Simulation summary

When TiLa3O4Cl5 [Pnma, No. 62] (-1% biaxial strain parallel to (100)) is calculated with PET-OMat-S (machine-learned potential), the mean atomic volume is 19.5 A^3/atom.

We ran r²SCAN+D3(BJ) on C7H10O5 [P1, No. 1] (at 2 GPa) and found that its unit-cell parameter a is 4.852 Å, its b is 5.282 Å, its c-axis length is 6.832 Å, its density is 1.759 g/cm³, its average nearest-neighbor distance is 1.115 Å and its smallest first-neighbour distance of carbon is 1.086 Å.

We ran DFT (LDA) on Mg2ScAs2 (magnesium scandium arsenide) [P-3m1, No. 164] (-3% biaxial strain parallel to (10-10)) and found that its density of states within about 0.2 eV of the Fermi energy is 0.451 states/eV per atom.

We ran r²SCAN+D3(BJ) on Kr [Fm-3m] (at 4 GPa) and found that its mean atomic volume is 32.3 A^3/atom.

When MnFeF6 [R-3] is calculated with MACE-MPA-0 (machine-learned potential) (remark: not the ground state; without LO-TO splitting), the highest-frequency Γ mode without LO–TO splitting is 572 cm^-1.

When YSc2Sn4 intermetallic [Immm, No. 71] is calculated with DFT-PBEsol, the bulk modulus is 65 GPa.

When N [C2/c, No. 15] (at 2 GPa) is calculated with DFT (LDA) (remark: doubtful), the hole eff. mass (directional harmonic avg.) is 3.568 m0.

We ran DFT-PBEsol on ordered ZnGa0.5Al0.5 [Pmma, No. 51] and found that its lowest optical phonon frequency at Γ (imaginary shown as negative) is 49.49 cm^-1.